DFT results

SrBiVO5 (space group P-1, triclinic), neutral O vacancy (site 4 of 5), vs. pure elements, 32 atoms/cell
functional: hybrid DFT (HSE06)
defect formation energy: 4.40 eV

Ru2NiCu (space group P4/mmm, tetragonal), neutral Cu vacancy, vs. pure elements, 36 atoms/cell
functional: r2SCAN+SOC
defect formation energy: 1.45 eV

NiAs-type AlP (space group P63/mmc, hexagonal), neutral Al vacancy, P-rich environment, 72 atoms per supercell
functional: DFT (PBEsol)
defect formation energy: 1.84 eV

Ba3Hf2MoO9 (space group P-3m1, trigonal), neutral Ba vacancy (site 2 of 2), vs. pure elements, 30 atoms/cell
functional: DFT-LDA
remark: doubtful: it includes the strain energy of another functional's geometry
defect formation energy: 4.77 eV

Y5Sb3 (space group P63/mcm, hexagonal), neutral Y vacancy (15-fold site), Sb-rich environment, 32 atoms per supercell
functional: DFT-LDA
remark: doubtful: it includes the strain energy of another functional's geometry
defect formation energy: 0.93 eV

Ca2Zn2Bi3 (space group P-1, triclinic), neutral Bi self-interstitial, vs. pure elements, 28 atoms/cell
functional: PET-OMAD-S (machine-learned potential)
defect formation energy: 0.95 eV

Ta3Fe (space group Pm-3n), neutral Ta-on-Fe antisite, 32-atom cell, Fe-rich
functional: rSCAN
remark: doubtful: it includes the strain energy of another functional's geometry
defect formation energy: 0.38 eV

Mg3RhAl3Si2 (space group P31m), neutral Mg-on-Al antisite, 54-atom cell, from the pure elements
functional: DFT (PBEsol)
defect formation energy: 0.60 eV

La3IrAu (space group Cmcm, orthorhombic), neutral H interstitial defect, vs. pure elements, 30 atoms/cell
functional: SevenNet-l3i5 (machine-learned potential)
defect formation energy: -0.76 eV

Nb2AlSb3 (space group P-4m2, tetragonal), neutral Al antisite on the Sb site (8-fold site), vs. pure elements, 24 atoms/cell
functional: DFT-LDA
remark: doubtful: it includes the strain energy of another functional's geometry
defect formation energy: 0.16 eV

ZrPtGa2 (space group Pnma, orthorhombic), neutral Ga vacancy (next to 3 Ga, 2 Pt and 4 Zr), vs. pure elements, 32 atoms/cell
functional: DFT (PBEsol)
defect formation energy: 2.23 eV

SnGeSeTe (space group P3m1, trigonal), neutral Te vacancy (site 1 of 3), vs. pure elements, 48 atoms/cell
functional: DFT-LDA
defect formation energy: 2.12 eV

Ti5MoZn4 (space group P4/mmm), neutral Mo-on-Ti antisite (site 3 of 3), 40-atom cell, from the pure elements
functional: DFT (PBEsol)
defect formation energy: 0.37 eV

ScFe3 (space group R-3m, rhombohedral), neutral Fe antisite on the Sc site (20-fold site), Fe-rich environment, 36 atoms per supercell
functional: DFT (r2SCAN)
remark: doubtful
defect formation energy: 1.85 eV

HfTaS2Te2 (space group P3m1), neutral Ta interstitial, 24-atom cell, from the pure elements
functional: r2SCAN+D3(BJ)
defect formation energy: 0.41 eV

Hf3S2SeTe3 (space group P31m), neutral Se-on-Te antisite, 27-atom cell, from the pure elements
functional: MS0
remark: doubtful: it includes the strain energy of another functional's geometry
defect formation energy: -0.83 eV

Rb3VCO8 (space group Cm), neutral O vacancy (site 5 of 6), 26-atom cell, from the pure elements
functional: DFT (PBEsol)
defect formation energy: 0.20 eV

La12Y3Sc (space group P4/mmm, tetragonal), neutral Sc antisite on the Y site (site 1 of 2), vs. pure elements, 32 atoms/cell
functional: DFT (r2SCAN)
defect formation energy: 0.10 eV

BaLaPd2Sb2 (space group P-3m1, trigonal), neutral Pd vacancy, vs. pure elements, 24 atoms/cell
functional: DFT (PBEsol)
defect formation energy: 1.20 eV

Pd12CuSb3 (space group P4/mmm, tetragonal), neutral Sb vacancy (site 1 of 2), vs. pure elements, 32 atoms/cell
functional: DFT (r2SCAN)
defect formation energy: 2.78 eV

PtAuAg2 (space group Pmm2, orthorhombic), neutral Ag vacancy (next to 6 Ag, 4 Au and 2 Pt), vs. pure elements, 32 atoms/cell
functional: MACE-MPA-0 (machine-learned potential)
defect formation energy: 0.89 eV

BaSrZn2SiSn (space group P3m1, trigonal), neutral Zn antisite on the Sn site, vs. pure elements, 24 atoms/cell
functional: DFT (PBEsol)
defect formation energy: 1.29 eV

Sc4Zn3Al (space group R-3m, rhombohedral), neutral Sc vacancy (14-fold site), vs. pure elements, 32 atoms/cell
functional: hybrid DFT (HSE06)
remark: doubtful: it includes the strain energy of another functional's geometry
defect formation energy: 2.34 eV

Bi2Sb2SeTe5 (space group C2/m), neutral Bi vacancy, 30-atom cell, from the pure elements
functional: PET-MAD-S 1.6+D3(BJ) (machine-learned potential)
defect formation energy: 2.61 eV

Zr3SSe4Te (space group P3m1), neutral Te-on-Se antisite (site 3 of 4), 36-atom cell, from the pure elements
functional: rev-vdW-DF2
remark: doubtful: it includes the strain energy of another functional's geometry
defect formation energy: 0.58 eV

Ti2Cr2GaS8 (space group Imm2), neutral Ga-on-Cr antisite, 26-atom cell, from the pure elements
functional: DFT (PBEsol)
defect formation energy: 0.55 eV

Y5Ru4Ga (space group P4/mmm, tetragonal), neutral Y vacancy (13-fold site), vs. pure elements, 40 atoms/cell
functional: r2SCAN+SOC
remark: doubtful: it includes the strain energy of another functional's geometry
defect formation energy: 3.38 eV

Ir3PtGe4 (space group Pm), neutral Pt vacancy, 32-atom cell, from the pure elements
functional: DFT (PBEsol)
defect formation energy: 1.53 eV

Hf6TiC5N2 (space group Cm, monoclinic), neutral Hf vacancy (site 1 of 6), vs. pure elements, 42 atoms/cell
functional: hybrid DFT (HSE06)
remark: doubtful: it includes the strain energy of another functional's geometry
defect formation energy: 8.12 eV

Ca6ZrSe8 (space group Fm-3m), neutral Ca vacancy, 30-atom cell, from the pure elements
functional: r2SCAN+D3(BJ)
remark: doubtful: it includes the strain energy of another functional's geometry
defect formation energy: 7.28 eV

Ca3Au2Ga7 (space group C2/m, monoclinic), neutral Ca self-interstitial, vs. pure elements, 36 atoms/cell
functional: DFT (r2SCAN)
defect formation energy: 1.49 eV

Fr2TlTaO4 (space group Imm2, orthorhombic), neutral Tl antisite on the Ta site, vs. pure elements, 32 atoms/cell
functional: DFT (PBEsol)
defect formation energy: 11.28 eV